DFT results

Task: estimate the CHGNet 0.3.0 (machine-learned potential) result for MgZn2O3 (P3m1) ((0001) in-plane biaxial strain of -3%).
Answer: volume 12.0 Å³ per atom